Simulation summary

AgPb2PuO6 (R3) by r2SCAN+U → total magnetic moment per atom 0.00 μ_B/atom
CePtAl2 (Cmcm) by r2SCAN meta-GGA → total magnetic moment per atom 0.00 μ_B/atom